{"formula": "CePd2Zn3", "sg": "P6/mmm, No. 191", "case": "silver on the zinc site (AgZn), 1 in 18", "xc": "r²SCAN", "density of states within about 0.4 eV of the Fermi energy [states/eV per atom]": 0.743, "spin polarisation in the vicinity of the Fermi level [%]": 30.79, "total spin moment ms of the cell [Bohr magnetons]": 7.964, "largest on-site spin moment [Bohr magnetons]": 0.978}
{"formula": "PRu2SiSr", "sg": "I4mm, No. 107", "case": "(100) slab, 4.1 Å film", "xc": "r²SCAN", "electron work function [eV]": 3.97}
{"formula": "Ag2BaSrZn2", "sg": "P-3m1, No. 164", "case": "(11-20) slab, 4.6 Å film", "xc": "optB88-vdW", "remark": "doubtful: it includes the strain energy of another functional's geometry", "surface energy per unit area [J/m²]": 0.95}
{"formula": "Zr2CuAs4", "sg": "P-4m2", "case": "neutral Zr-on-Cu antisite, 28-atom cell", "xc": "SG4", "density of states within about 0.4 eV of the Fermi energy [states/eV per atom]": 0.333}
{"formula": "BiCa2Na3O6", "sg": "Fddd, No. 70", "case": "(001) slab, 14.9 Å film", "xc": "LDA", "remark": "doubtful: it includes the strain energy of another functional's geometry", "surface energy per unit area [J/m²]": 1.16}
{"formula": "wolframite-type nickel tungstate", "case": "scandium on the tungsten site (ScW), 1 in 4", "xc": "r²SCAN", "remark": "not the ground state", "total spin moment ms of the cell [Bohr magnetons]": 5, "largest on-site spin moment [Bohr magnetons]": 1.602}
{"formula": "Ta4W5", "sg": "I4/mmm, No. 139", "xc": "PET-OMAD-S (machine-learned potential)", "heat of formation [eV per atom]": -0.06}
{"formula": "MoRhTaTi", "sg": "F-43m, No. 216", "xc": "PET-OMAD-S (machine-learned potential)", "longitudinal wave speed cL in a polycrystal [km/s]": 5.361, "transverse wave speed cT in a polycrystalline solid [km/s]": 2.849, "Debye temperature from elastic constants [K]": 381.4}
{"formula": "C5Ge2Si7", "sg": "Imm2, No. 44", "case": "phosphorus on the germanium site (PGe), 1 in 4", "xc": "LDA", "remark": "doubtful: it includes the strain energy of another functional's geometry", "substitution energy [eV]": -0.77}
{"formula": "Al3Cu2Ir2Ni", "sg": "Cmm2, No. 35", "case": "platinum on the nickel site (PtNi), 1 in 4", "xc": "GGA-PBEsol", "density of states within about 0.4 eV of the Fermi energy [states/eV per atom]": 0.480}
{"formula": "B4Mo3V3", "sg": "C2, No. 5", "xc": "GGA-PBEsol", "unit-cell edge length a [Å]": 8.203, "b-axis length [Å]": 8.223, "length of lattice vector c [Å]": 3.079}
{"formula": "V3Zn2N", "sg": "P4132", "case": "(001) surface, 4.9 Å film", "xc": "r²SCAN", "electron work function [eV]": 4.12}
{"formula": "Hf4VC5", "sg": "I4/mmm", "xc": "GGA-PBEsol", "frequency of the lowest Γ-point optical mode (negative values denote imaginary frequencies) [cm-1]": 94.22}
{"formula": "FeMn4Ta5", "sg": "P4/mmm, No. 123", "case": "(110) slab, 8.6 Å film", "xc": "GGA-PBEsol", "net magnetic moment μ [μ_B/atom]": 0.17}
{"formula": "In3Ir2", "case": "(0001)-cut slab, about 11 Å thick, with Cd for the outermost In", "xc": "v2-sregTM", "density of states within about 0.2 eV of the Fermi energy [states/eV per atom]": 0.455}
{"formula": "AlAs4Ga2In", "sg": "Pmm2, No. 25", "case": "neutral gallium vacancy (VGa) (site 3 of 3), 32-atom cell", "xc": "HSE", "theoretical widest DOS gap near the Fermi level EF [eV]": 0.919, "theoretical E_gap (HOMO-LUMO) [eV]": 0.000}